First-principles data

Within r2SCAN+rVV10 with HSE06 band edges, cubic TbNiSb(100) on tetragonal Ba2ZrO4(001) (remark: 4f levels left out) is found to have a valence offset (film less substrate) of 3.58 eV and a conduction offset (film less substrate) of -0.580 eV.

Within r2SCAN+rVV10 with HSE06 band edges, tetragonal lead tetrafluoride (001) on rock-salt lithium fluoride (100) is found to have a valence offset (film less substrate) of -2.13 eV and a conduction offset (film less substrate) of -10.2 eV.